Simulation summary

CsMg6Ti11Cd3ZnB30 (P3m1) | r²SCAN | mass density 4.61 g/cm³ | formation energy with respect to competing phases 56 meV/atom | cohesive energy per atom 5.57 eV atom⁻¹ | density of states at the Fermi level 0.17 per eV per atom